TiSe2 (titanium(IV) selenide) (space group C2/m, No. 12); r²SCAN+D3(BJ); mean density of states in a window of roughly ±0.4 eV centred on E_F: 0.280 states/eV per atom
Nb4N5 (space group I4/m), P substituting for N (5-fold site), 1 in 20; GGA-PBEsol; mean density of states in a window of roughly ±0.4 eV centred on E_F: 0.262 states/eV per atom
Mo2FeB2 (space group P4/mbm), Ni substituting for Fe, 1 in 6; r²SCAN; mean density of states in a window of roughly ±0.4 eV centred on E_F: 0.447 states/eV per atom; spin polarization around the Fermi energy: 7.22 %; total spin magnetic moment of the cell: 12.96 Bohr magnetons; highest spin magnetic moment among all atomic sites: 2.478 Bohr magnetons
Al3AuSc2 (space group R-3m, No. 166), neutral C at an interstitial site, cell size N_atoms = 24; HSE; mean density of states in a window of roughly ±0.4 eV centred on E_F: 0.440 states/eV per atom
InGd (space group R-3m, No. 166); HSE03; mean density of states in a window of roughly ±0.4 eV centred on E_F: 0.578 states/eV per atom; spin polarization around the Fermi energy: 18.25 %; highest spin magnetic moment among all atomic sites: 7.201 Bohr magnetons
ZnCu6Au5 (space group Immm, No. 71), Hg-for-Au substitution (site 2 of 3), 1/15 substitution; GGA-PBEsol; mean density of states in a window of roughly ±0.4 eV centred on E_F: 0.298 states/eV per atom
GaNi3LaB (space group P-31m, No. 162), neutral La monovacancy (next to 6 B, 2 La and 12 Ni), cell size N_atoms = 36; HSE; mean density of states in a window of roughly ±0.4 eV centred on E_F: 0.336 states/eV per atom
Ga3InN2Sb2 (space group C2, No. 5); GAM; mean density of states in a window of roughly ±0.4 eV centred on E_F: 0.183 states/eV per atom
SnTa4C2As (space group P-6m2, No. 187), neutral Ta interstitial, cell size N_atoms = 32; TASK; mean density of states in a window of roughly ±0.4 eV centred on E_F: 0.322 states/eV per atom
Zr4YO9 (space group P1, No. 1), S-for-O substitution (site 4 of 9), dopant: S, 11.1%; r²SCAN; mean density of states in a window of roughly ±0.4 eV centred on E_F: 0.257 states/eV per atom
WTa6Ti (space group Pm-3, No. 200); rMS-RPBEl; mean density of states in a window of roughly ±0.4 eV centred on E_F: 1.005 states/eV per atom
Ta12SbAs17P6 (space group Cm, No. 8); HSE; mean density of states in a window of roughly ±0.4 eV centred on E_F: 0.089 states/eV per atom